Calculated properties

Compound & Space group & Case & Theory & Remark & Result \\
\hline
reaction Rh(EtCp)(cod)* + O* → Rh(cod)* + cyclo[C(CH2CH3)CH(O)CHCHCH]* on Rh(100) & - & cod: 1,5-cyclooctadiene & harmonic transition-state theory on rev-vdW-DF2 & this method missed its lab check on barriers; only an estimate, as no saddle converged & log10 of the reverse rate constant in s⁻¹ at 300 °C, per site at unit coverages -7.8 \\
intermediate minimum on the potential energy surface for the gas-phase ligand exchange GaH(CH₃)₂ + BH₃ → GaH₂(CH₃) + BH₂CH₃ & - & in the singlet state, with the new bonds and those yet to be cleaved & ωB97X-D3(BJ) & - & molar entropy at 298 K and 1 bar referenced to the isolated reactants -156.6 J/(mol K); bond length d_Ga–B of the additional bond between the two reacting species 2.22 Å; Ga-B MBO (additional reactant–reactant bond) 0.31; sum of Hirshfeld charges on the atoms of the first reactant 0.24 e \\
bixbyite diindium trioxide & - & Oᵢ-Zr_In associate, ground-state configuration in each charge state & DD-r2SCAN & not checked against measurements & lowest principal value of the elastic dipole tensor for q = -1, E_F = E_VBM (positive = expansive) 4.7 eV; elastic dipole tensor, middle principal component, q = -1, E_F at VBM, positive if the defect expands the lattice 9.8 eV; largest elastic dipole eigenvalue at charge -1, Fermi energy at the valence-band maximum (positive if the lattice expands) 10.4 eV \\
a-Al₂O₃ (7.2 OH/nm²) & - & N atom (bonded to 2 C and Zr, and to Al of the surface) of intact adsorbed ZrCp(NMe2)3, adsorbed at a surface density of 0.45 × 10¹⁴ per cm² & r2SCAN ΔSCF on r2SCAN+rVV10 geometries & its lab check passed, but had no case like this; one small patch, and a learned potential made the glass; the surface is metastable, as it has a lower form; at best metastable, as a reacted form is lower; a bond of the surface opens & E_B(N 1s) (adsorbate-free surface E_vac = 0, calibrated to one experimental line) 403.57 eV \\
otherwise H-covered Si(001)-2×1 & - & band of the antisymmetric deformation of CH3 bonded to Si (2 modes per cell) at the reacting site after the step SiH3CH3(g) → SiH3* + CH3* (at the two atoms of one dimer (bare Si and bare Ge)), 2.4 nm² cell & r2SCAN+rVV10 & the product may have lower forms & intensity-weighted harmonic frequency ΣI_iω_i/ΣI_i 1435 cm⁻¹; vibrational wavenumber in the harmonic approximation with hydrogen exchanged for deuterium 1037 cm⁻¹ \\
gaseous Rh(EtCp) & - & name: (ethylcyclopentadienyl)rhodium & G0W0@ωB97X-D3(BJ)//ωB97X-D3(BJ) & not checked against measurements & ionisation energy of occupied level 7, counted from the highest, degenerate levels grouped 9.0 eV; ionisation energy of occupied level 8, counted from the highest, degenerate levels grouped 10.1 eV; ionisation energy of occupied level 9, counted from the highest, degenerate levels grouped 12.0 eV; ionisation energy of occupied level 10, counted from the highest, degenerate levels grouped 12.3 eV; ionisation energy of occupied level 11, counted from the highest, degenerate levels grouped 12.5 eV; ionisation energy of occupied level 12, counted from the highest, degenerate levels grouped 13.0 eV \\
CH₃O adsorbed on Al-terminated Al₃Ta(110) precovered with 10.8 O per nm² & - & slab area 1.4 × 10⁻¹⁴ cm² per cell & rev-vdW-DF2 & the surface itself rearranges; the layer rearranges into a lower form than its reference; the layer has a lower arrangement that the search missed & d_min(O–Al), adsorbate O to surface Al 1.81 Å; intramolecular C–H bond length of the adsorbed species 1.10 Å; intramolecular C–O bond length of the adsorbed species 1.45 Å \\
ZnInGaO₄ (IGZO) & R3m, rhombohedral & Mn_Zn defect, ordered configuration, +3 charge state, 2 unpaired spins, carrier scattering excluded, defect density 1e20 cm⁻³ & HSE06 (partly with r2SCAN force constants) + T-matrix and Boltzmann transport & the same calculation in r2SCAN missed its lab check on dopants that give free carriers; the defect's scattering is probably a little low; leaves out scattering by the defect's spin or reorientation; the real, disordered material conducts heat much less well & κ_L (⊥ c, 300 K) 18.1 W/mK; phonon thermal conductivity parallel to the c-axis at T = 300 K 11.7 W/mK \\